HSE06 hybrid DFT predicts that InScCO (No. 166) has a V/N of 13.8 Å³/atom.